- hafnium dioxide (HfO<sub>2</sub>) in No. 29, scandium substitutional on hafnium paired with a magnesium substitutional on hafnium (Sc<sub>Hf</sub>–Mg<sub>Hf</sub>), charge 0, spin 1/2, about C1 symmetry, nucleus: Hf with 7 O at 2.03 to 2.26 Å, 4.61 Å from the atom with the most spin: hybrid DFT (HSE06) (remark: a lower, rearranged state exists; the electron may be partly the host's own; the isotropic part lacks core polarization) ¹⁷⁷Hf HFC principal value A<sub>ii</sub> (lowest in magnitude) 2.80 MHz, intermediate-magnitude principal value of the ¹⁷⁷Hf hyperfine tensor 2.88 MHz, principal component of A(¹⁷⁷Hf) with the largest absolute value 6.95 MHz